gaseous BCl(NH2), name: amidochloroboron | binary-encounter-Bethe (BEB) theory on Hartree-Fock orbitals with an ωB97M-V threshold (remark: this method missed its lab check) | peak total electron-impact ionization cross section 7.50 Å²
structurally distorted (100)-oriented cubic TaN with a bare surface, surface Ta atom (bonded to H and 5 N; 0.7 Å below the adsorbate-free surface's top heavy atom; one of 2 alike) beside intact adsorbed SiH2(NHtBu)2, coverage 0.65 per nm² | r2SCAN ΔSCF on r2SCAN+rVV10 geometries (remark: its lab check passed, but had no case like this; the thin slab distorts; the surface is metastable, as it has a lower form; the slab is probably too thin, so it may be 0.4 eV off) | core-level Ta 4f7/2 binding-energy shift (relative to the substrate's own line) -0.31 eV | initial-state part of the Ta 4f7/2 shift (relative to the substrate's own line) -0.44 eV | final-state (screening) part of the Ta 4f7/2 shift (relative to the substrate's own line) 0.13 eV
a-InGaZnO (In:Ga:Zn = 5:1:6), H atom (neighbours Zn at 1.73 Å (which has 3 O), Zn at 1.74 Å (3 O), Zn at 1.95 Å (3 O); nearest O at 2.74 and 2.81 Å) at an O vacancy holding two H (charge 0; as two H on metals; the missing O was bonded to 4 Zn; nearest metals Zn at 1.9 Å, Zn at 1.9 Å, Zn at 1.9 Å, Zn at 2.2 Å and Ga at 3.5 Å) | HSE06 on r2SCAN geometries (remark: such values missed their lab check, which had only other elements; a learned potential made the glass) | quadrupole coupling C_Q of ²H -0.044 MHz | field-gradient asymmetry η 0.64
baddeleyite-type hafnium oxide, Cu_i–Mg_Hf complex, charge -3, atom: Cu with 4 O at 1.94 to 2.49 Å, 1 Mg at 2.53 Å and 3 Hf at 2.56 to 2.75 Å, part of the defect | PBEsol ΔSCF on r2SCAN geometries (remark: such values missed their lab check, which had only other elements) | core-level Cu 2p binding-energy shift (relative to Cu on Hf's site at charge -3) 1.60 eV
a-InGaZnO (In:Ga:Zn = 1:4:1), Ga atom (bonded to 4 O; 3.89 Å from the defect) at an O vacancy (charge +2; the missing O was bonded to 2 Ga and 1 Zn; nearest metals Ga at 1.9 Å, Zn at 2.1 Å, Ga at 2.6 Å, Ga at 3.4 Å and Ga at 3.4 Å) | HSE06 on r2SCAN geometries (remark: such values missed their lab check; a learned potential made the glass; includes a lasting rearrangement of the glass) | quadrupole coupling C_Q of ⁷¹Ga 17.8 MHz
diamond cubic Si (space group Fd-3m), Te on Si's site next to interstitial O, net spin 1 μB at charge +1 and 0 μB at charge 0 | HSE (remark: depends on the cell's size; such values missed their lab check) | relaxation energy (charge +1, from the geometry of charge 0) 0.01 eV | Huang Rhys factor (charge +1, from the geometry of charge 0) 0.60 | effective phonon energy (charge +1, along the +1/0 configuration coordinate) 24 meV | relaxation energy (charge 0, from the geometry of charge +1) 0.01 eV | Huang Rhys factor (charge 0, from the geometry of charge +1) 0.57 | effective phonon energy (charge 0, along the +1/0 configuration coordinate) 23 meV
a-InGaZnO (In:Ga:Zn = 2:1:3), O atom (bonded to 1 In and 3 Zn at 1.93 to 2.14 Å), defect-free, quenched sample 5 | r²SCAN (remark: such values missed their lab check; a learned potential made the glass) | quadrupole coupling C_Q of ¹⁷O -1.54 MHz | field-gradient asymmetry η 0.47
gas-phase formation of ReClF5 and HF from ReF6 and HCl by protonolysis | r2SCAN-D4//ωB97X-D3(BJ) (remark: the same calculation in ωB97M-V missed its lab check on activation energies; strong spin-orbit coupling is left out) | activation enthalpy at 298 K (from separated reactants, doublet path) 80.3 kJ/mol
V_O with added S near the a-HfO2/a-In3GaZn2O8 interface, 0.1 Å into the amorphous HfO2 from interface 1 | HISS (remark: one site in one model; shallow levels aren't counted; the defect moves or rebonds away from this site; includes a wider rearrangement of the stack; a more oxidized form may be more stable; its depth differs with its charge) | stable charge with the Fermi level at the VBM of amorphous In3GaZn2O8 6 e
a-InGaZnO (In:Ga:Zn = 4:1:1), O atom (bonded to 4 In; 3.23 Å from the defect) at interstitial H (charge -1; as a hydroxyl; nearest metals In at 2.5 Å, In at 2.7 Å, In at 2.8 Å, In at 3.2 Å and In at 3.3 Å) | r²SCAN (remark: such values missed their lab check; a learned potential made the glass; metals trap two of the electrons, and in HSE06 such forms are almost never as stable as charge +1; includes a lasting rearrangement of the glass) | quadrupole coupling C_Q of ¹⁷O -3.22 MHz | field-gradient asymmetry η 0.60
gallium arsenide, Ga_As–Cu_Ga complex, in its lowest form at each charge | r²SCAN | lowest principal value of the elastic dipole (positive if it expands the crystal) (charge -2, Fermi level at the valence band top) -9.1 eV | middle principal value of the elastic dipole (positive if it expands the crystal) (charge -2, Fermi level at the valence band top) 4.1 eV | highest principal value of the elastic dipole (positive if it expands the crystal) (charge -2, Fermi level at the valence band top) 4.1 eV
sinoite (disilicon dinitride oxide), Ti_Si, net spin 0 μB at charge 0 and 1 μB at charge -1 | HSE (remark: such values missed their lab check) | relaxation energy (charge 0, from the geometry of charge -1) 0.98 eV | Huang Rhys factor (charge 0, from the geometry of charge -1) 17 | effective phonon energy (charge 0, along the 0/-1 configuration coordinate) 47 meV | relaxation energy (charge -1, from the geometry of charge 0) 0.96 eV | Huang Rhys factor (charge -1, from the geometry of charge 0) 18 | effective phonon energy (charge -1, along the 0/-1 configuration coordinate) 45 meV
amorphous indium zinc oxide with an atomic In:Zn ratio of 1:2, O atom (neighbours Zn at 2.02 Å (which has 4 O), Zn at 2.06 Å (4 O), Zn at 2.08 Å (4 O), In at 2.13 Å (5 O); 2.32 Å from the defect) at an O vacancy (charge +2; the missing O was bonded to 3 In and 2 Zn; nearest metals Zn at 2.2 Å, In at 2.4 Å, In at 2.4 Å, Zn at 2.4 Å and In at 2.6 Å), 1 eV broadening, energy scale calibrated to ZnO's measured peak | r2SCAN with a full core hole (remark: not checked against measurements; a learned potential made the glass) | peak cross-section of the O K-edge absorption (1st of 2 peaks) 1.28 Mb | peak cross-section of the O K-edge absorption (2nd of 2 peaks) 0.56 Mb
bare monoclinic ZrO2(-111), F atom (bonded to Zr of the surface) of reacted SiMe3F (split into C3H9Si (on O) and F (on Zr)), coverage 0.75 per nm² | PBEsol ΔSCF on r2SCAN+rVV10 geometries (remark: not checked against measurements; other products may be lower) | core-level F 1s binding-energy shift (relative to F bonded to Si in gaseous SiMe3F) -2.83 eV
bare RuAl(110), ordered monolayer of the phosphonic acid C12H24F3O3P (R-PO(OH)2 → RPO3H* + ½ H2, R = 12,12,12-trifluorododecyl), 3.99 molecules per nm², 1 per cell | BEEF-vdW on rev-vdW-DF2 geometries (remark: not checked against measurements; r2SCAN+rVV10's magnetism here may be an artefact) | reaction energy per molecule (from the uncoated surface and the gas, negative if favourable) -2.15 eV | work function of the uncoated surface 4.91 eV
supported Sb cluster (3 atoms) on clean TiO2(110) in the rutile structure, lowest flat-lying form | r2SCAN+rVV10 (remark: depends on the slab's thickness) | shortest Sb-Sb distance within the cluster 2.77 Å | shortest distance to a surface O atom 2.06 Å | net Bader charge on the cluster 0.91 e | net Hirshfeld spin moment on the cluster 0.0 μB | adhesion energy against the free cluster frozen in this shape (positive if bound) 2.10 eV